DFT results

bare Cu(100) surface, ordered monolayer of the phosphonic acid C11H23O3P (R-PO(OH)2 → RPO3H* + ½ H2, R = undec-10-enyl), grafting density 5.26 molecules/nm², 2 per simulation cell | rev-vdW-DF2 (remark: not checked against measurements; a proton has passed between the heads, so the equation gives their average form) | reaction energy per molecule (from the uncoated surface and the gas, negative if favourable) -2.47 eV | reaction energy per area (from the uncoated surface and the gas, negative if favourable) -13.0 eV/nm²
bare Ti(0001) surface, ordered monolayer of the phosphonic acid C4H11O3P (R-PO(OH)2 → RPO3H* + ½ H2, R = butyl), grafting density 3.85 molecules/nm², 2 per simulation cell | r2SCAN+rVV10 on rev-vdW-DF2 geometries (remark: not checked against measurements; r2SCAN+rVV10's magnetism here may be an artefact; without spin, though the layer may be magnetic) | reaction energy per molecule (from the uncoated surface and the gas, negative if favourable) -4.41 eV
clean rutile SnO2(110) slab, ordered monolayer of the phosphonic acid C6H2F5O3P (R-PO(OH)2 → RPO3H* + H*, R = pentafluorophenyl, H* on a surface anion), grafting density 2.33 molecules/nm², 1 per simulation cell | rev-vdW-DF2 (remark: not checked against measurements; sensitive to the slab's thickness; protons moved, so the layer isn't quite the equation's product) | reaction energy per molecule (from the uncoated surface and the gas, negative if favourable) -3.97 eV | reaction energy per area (from the uncoated surface and the gas, negative if favourable) -9.2 eV/nm²
bare Ni(111) surface, ordered monolayer of the alkyne C8H6 (R-C≡CH → RCC* + ½ H2, R = phenyl), grafting density 3.85 molecules/nm², 2 per simulation cell | optB88-vdW on rev-vdW-DF2 geometries (remark: not checked against measurements) | reaction energy per molecule (from the uncoated surface and the gas, negative if favourable) -2.17 eV
bare Ta(110) surface, ordered monolayer of the phosphonic acid C11H25O4P (R-PO(OH)2 → RPO3H* + ½ H2, R = 11-hydroxyundecyl), grafting density 5.21 molecules/nm², 2 per simulation cell | r2SCAN+rVV10 on rev-vdW-DF2 geometries (remark: not checked against measurements) | reaction energy per molecule (from the uncoated surface and the gas, negative if favourable) -4.09 eV | work function of the uncoated surface 5.00 eV
WO3(001) (monoclinic, clean surface), ordered monolayer of the carboxylic acid C8H8O2 (R-COOH → RCOO* + H*, R = benzyl, H* on a surface anion), grafting density 1.84 molecules/nm², 1 per simulation cell | rev-vdW-DF2 (remark: not checked against measurements; protons moved, so the layer isn't quite the equation's product) | reaction energy per molecule (from the uncoated surface and the gas, negative if favourable) -1.57 eV | reaction energy per area (from the uncoated surface and the gas, negative if favourable) -2.9 eV/nm²
bare NiAl(110), ordered monolayer of the phosphonic acid C10H6F17O3P (R-PO(OH)2 → RPO3H* + ½ H2, R = 1H,1H,2H,2H-perfluorodecyl), 2.47 molecules per nm², 2 per cell | r2SCAN+rVV10 on rev-vdW-DF2 geometries (remark: not checked against measurements) | reaction energy per molecule (from the uncoated surface and the gas, negative if favourable) -3.06 eV | work function of the uncoated surface 4.85 eV
bare Pt(111) surface, ordered monolayer of the alkyne C20H38 (R-C≡CH → RCC* + ½ H2, R = octadecyl), grafting density 3.75 molecules/nm², 1 per simulation cell | rev-vdW-DF2 (remark: not checked against measurements) | reaction energy per molecule (from the uncoated surface and the gas, negative if favourable) -2.77 eV | reaction energy per area (from the uncoated surface and the gas, negative if favourable) -10.4 eV/nm² | work function of the uncoated surface 5.99 eV